Simulation summary

When Ni5Al3 in No. 65 (0.2 at.% Ni excess, a < b) is calculated with r2SCAN + dilute-defect thermodynamics (remark: this method missed its lab check on diffusion in compounds; a lower path may exist; a lower form of the defect may exist), the apparent b-axis diffusion activation energy at 300 °C, Ni antisite–vacancy complex mechanism, formation plus migration is 3.34 eV.